Calculated properties

1. CoFe3 (P2/m): DFT (r2SCAN) m(Co) 2.00 μ_B
2. Cu3Te2Se (Imm2): DFT (r2SCAN) copper 3d density of states at the Fermi energy per eV per copper atom 0.41, tellurium 5s density of states at the Fermi energy per eV per tellurium atom 0.014, tellurium 5p density of states at the Fermi energy per eV per tellurium atom 1.07, selenium 4p density of states at the Fermi energy per eV per selenium atom 0.67
3. GaPt (P63/mmc): DFT (r2SCAN) C_abs/V of a small sphere in water (400–700 nm) 15 μm²/μm³, C_abs/V of a small sphere in water (700–1350 nm) 7.8 μm²/μm³
4. Pt3Y2 (C2/m): DFT (r2SCAN) mean imaginary dielectric constant ε₂ due to interband transitions at wavelengths of 800 to 2500 nm 36
5. RbPb2LaBr8 (P2/m): r2SCAN+rVV10 n-type DOS effective mass 1.2 mₑ, electron effective density of states (Nc) at room temperature 3.1e+19 cm⁻³, gap to the next-higher conduction band 0.35 eV, effective hole mass 2.1 mₑ, m_h* (DOS) 3.1 mₑ, effective density of states in the valence band at room temperature 1.4e+20 cm⁻³
6. MoO4Sn (I41md): DFT (r2SCAN) α_s (opaque sample) 81 %, luminous transmittance T_lum for a 10 nm thin film 95 %, spectral width of the hyperbolic regime 0.00 eV, mean imaginary dielectric constant ε₂ due to interband transitions at wavelengths of 800 to 2500 nm 6.0
7. C6H8Cl2O4Pb2 (P21/c): r2SCAN+rVV10 C 2p orbital occupancy per atom 2.7, normalized first moment of the occupied C 2p projected density of states about the VBM -4.75 eV, O 2p orbital occupancy per atom 4.7, normalized first moment of the occupied O 2p projected density of states about the VBM -3.20 eV, Cl 3p orbital occupancy per atom 5.5, normalized first moment of the occupied Cl 3p projected density of states about the VBM -1.63 eV
8. SrIrSb2 (Cmcm): r2SCAN+rVV10 ω_p 3.52 eV, rms Fermi velocity ⟨v_F²⟩^(1/2) 5.38 ×10⁵ m/s, resistivity–mean free path product (ρλ) 23.6 ×10⁻¹⁶ Ω m², min. plasma freq. 2.49 eV, maximum plasma energy ħω_p 4.58 eV, ρ × λ (best axis) 16.2 ×10⁻¹⁶ Ω m²
9. EuO6RhSr3 (R-3c): DFT (r2SCAN) CBM effective mass 41.00 mₑ
10. AgAu2Ba6Ir (R3): DFT (r2SCAN) nearest-neighbour Ba–Ir distance 3.05 Å, nearest-neighbour Ba–Au distance 3.28 Å, nearest-neighbour Ba–Ag distance 3.42 Å
11. Pt6RhSb (P4/mmm): DFT (r2SCAN) formation energy -0.05 eV atom⁻¹
12. K3Mg2ZnF9 (P-3m1): DFT (r2SCAN) conduction-band effective mass parallel to the ab plane 0.56 mₑ, electron mass parallel to the c-axis 0.60 mₑ
13. B2Ir5Mg2Mo (P4/mbm): DFT (r2SCAN) ρλ product along the least favorable axis 39.6 ×10⁻¹⁶ Ω m²
14. CrO2Si (P2/c): r2SCAN+U (remark: metallic, and in good metals electrons carry most of the heat) Pugh's ductility index (B/G) 1.68, longitudinal elastic wave velocity (v_l) 7.92 km/s, S-wave velocity V_S 4.56 km/s, v_m 5.07 km/s, θ_D 685 K, amorphous limit of the lattice thermal conductivity 2.0 W/mK
15. Ag5La (P6/mmm): DFT (r2SCAN) lanthanum 5d density of states at the Fermi energy per eV per lanthanum atom 1.34, lanthanum 4f density of states at the Fermi energy per eV per lanthanum atom 0.11, silver 4d density of states at the Fermi energy per eV per silver atom 0.066
16. Co2La3Y (C2/m): DFT (r2SCAN) N(E_F) 0.95 per eV per atom
17. CdAl2Se2S2 (C2): DFT (r2SCAN) nearest-neighbour Al–S distance 2.27 Å, nearest-neighbour Al–Se distance 2.39 Å, nearest-neighbour Cd–S distance 2.56 Å
18. K4Sb3 (Cmcm): r2SCAN+rVV10 luminous transmittance T_lum for a 10 nm thin film 52 %, spectral width of the hyperbolic regime 0.51 eV, mean imaginary dielectric constant ε₂ due to interband transitions at wavelengths of 800 to 2500 nm 2.6
19. AgScZn2 (Fm-3m): DFT (r2SCAN) theoretical electronic band gap 0.00 eV
20. Cl4Cs2O2Re (I4/mmm): r2SCAN+rVV10 atomic volume 27.0 Å³/atom
21. Al3RhY10 (P63/mmc): DFT (r2SCAN) stiffness matrix element C11 76.4 GPa, stiffness matrix element C12 39.4 GPa, stiffness matrix element C13 41.1 GPa, stiffness matrix element C33 99.4 GPa, stiffness matrix element C44 29.6 GPa
22. AgPdPt2 (P4/mmm): DFT (r2SCAN) ρλ product along the least favorable axis 7.42 ×10⁻¹⁶ Ω m²
23. As2OS2 (P1): r2SCAN+rVV10 electron effective mass at 3° from the b axis 0.13 mₑ, electron effective mass along a direction 13° from the reciprocal axis c* 1.2 mₑ, electron m* at 13° relative to the a axis 2.3 mₑ
24. B3RhTa (Cmcm): DFT (r2SCAN) interband ε_2 at 0.5 eV 43, interband ε_2 at 0.75 eV 40, interband ε_2 at 1 eV 38, interband ε_2 at 1.25 eV 32, interband ε_2 at 1.5 eV 26, interband ε_2 at 2 eV 24